Simulation summary

With PBEsol, we obtain for a (010)-oriented surface of CuTiGe (Pnma) (9.5-Å-thick slab) a γ_surf of 2.0 J/m².

With AM05, we obtain for a (100)-oriented surface of Ba2O (P4/nmm) (7.6-Å-thick slab) (remark: doubtful: it includes the strain energy of another functional's geometry) a γ_surf of 0.4 J/m².

With r2SCAN+D3(BJ), we obtain for the (001) surface of CsTeSe3 (P21/c) (6.5 Å film) a γ_surf of 0.3 J/m².

With SOGGA, we obtain for the (11-20) surface of CoCuSn4 (R-3m) (8.8 Å film) (remark: doubtful: it includes the strain energy of another functional's geometry) a γ_surf of 0.9 J/m².

With r2SCAN+SOC, we obtain for a (110)-oriented surface of Ba3ZnN2O (P4/mmm) (5.7-Å-thick slab) a γ_surf of 0.4 J/m².

With r2SCAN+SOC, we obtain for a (11-20)-oriented surface of Nb3TiC2Ge2 (P3m1) (4.7-Å-thick slab) (remark: doubtful: it includes the strain energy of another functional's geometry) a γ_surf of 2.3 J/m².

Calculations on the (001) surface of Ti2NbPd8 (C2/m) (12.0 Å film) with r2SCAN yield a γ_surf of 1.9 J/m².

With N12, we obtain for a (001)-oriented surface of TaNb2W8 (C2/m) (6.9-Å-thick slab) (remark: doubtful: it includes the strain energy of another functional's geometry) a γ_surf of 3.8 J/m².

Calculations on the (110) surface of TaRuCoGa (F-43m) (8.5 Å film) with HSE06 (remark: doubtful: it includes the strain energy of another functional's geometry) yield a γ_surf of 2.5 J/m².

Calculations on a (001)-oriented surface of orthorhombic CV2 (5.0-Å-thick slab) with r2SCAN+D3(BJ) yield a γ_surf of 3.9 J/m².

Calculations on a (100)-oriented surface of MgLaPdSi2 (I-4m2) (12.5-Å-thick slab) with r2SCAN yield a γ_surf of 1.4 J/m².

With MEAM (force field), we obtain for a (100)-oriented surface of FeCo3 (I4/mmm) (7.0-Å-thick slab) a γ_surf of 2.3 J/m².

With PBEsol, we obtain for a (11-20)-oriented surface of MgYPt2Si2 (P-3m1) (10.5-Å-thick slab) a γ_surf of 1.6 J/m².

Calculations on a (110)-oriented surface of L21 ThAu2In (10.0-Å-thick slab) with HSE06 (remark: doubtful: it includes the strain energy of another functional's geometry) yield a γ_surf of 1.1 J/m².

Calculations on a (11-20)-oriented surface of Li4SrBi2 (R-3m) (9.5-Å-thick slab) with r2SCAN yield a γ_surf of 0.6 J/m².

With HISS+SOC, we obtain for a (11-20)-oriented surface of BaAgZn2 (R-3m) (9.0-Å-thick slab) (remark: doubtful: it includes the strain energy of another functional's geometry) a γ_surf of 0.6 J/m².